Within GGA-PBEsol, tetragonal Pd4Pt2TiZr in P4/mmm is found to have an energy relative to the composition-weighted average of ZrPtPd2 and TiPtPd2 in their P4/mmm forms of 5.482 meV atom⁻¹.